Calculated properties

* monoclinic HfO2 in #14, Hf-site Os (OsHf), total magnetic moment 1 μB for q = -1 and 0 μB for q = -2: HSE06 (remark: the host also self-traps holes; such energies were too low in their lab check) vertical photoluminescence energy for hole capture at charge -2 3.46 eV, vertical excitation energy from the VBM to the defect level, initial charge state -1 5.61 eV